DFT results

| compound | symmetry | method | result |
|---|---|---|---|
| SeSiZr | P4/nmm, tetragonal | hybrid DFT (HSE06) | calculated band gap 0.00 eV |
| CW3 | R-3c, rhombohedral | Meep, on r2SCAN | 365 nm extinction ratio as a wire-grid polarizer 40.8 dB; transmittance of the wire-grid polariser at a wavelength of 365 nm 63 % |